| compound | method | formation enthalpy [eV per atom] |
|---|---|---|
| tavorite vanadium fluorophosphate | r2SCAN+rVV10 | -2.65 |